Simulation summary

the transition state in the aqueous cleavage of the Ge-Si bond of GeH(SiH3)2-SiH3 (a cluster model of SiGe) by acid hydrolysis with H3O⁺, 3 further explicit waters, etchant at 1 mol/L, direct path with no adduct; at this point: Ge-O forms, Ge-Si breaks and 2 H transfers
functional: ωB97M-V/SMD//B3LYP-D4
Wiberg index of the scissile Ge–Si bond to the leaving group: 0.48
IAO-derived charge of the germanium center: 0.13 e
IAO charge on the leaving Si: 0.43 e
Ge-O WBO (bond being formed): 0.13